DFT results

## a-InGaZnO₄ model prepared by cooling at 3 K/ps, In atom (bonded to 6 O; to 5 O without the defect; 2.55 Å from the defect) at interstitial H (charge -1; as a hydroxyl; nearest metals Zn at 2.3 Å, Zn at 2.5 Å, In at 2.6 Å, In at 2.6 Å and Ga at 3.0 Å)
LAK on r2SCAN geometries results
remark: such values missed their lab check, which had only other elements; a learned potential made the glass; it may ionize in a larger cell; metals trap two of the electrons, and in HSE06 such forms are almost never as stable as charge +1
C_Q(¹¹⁵In): -177 MHz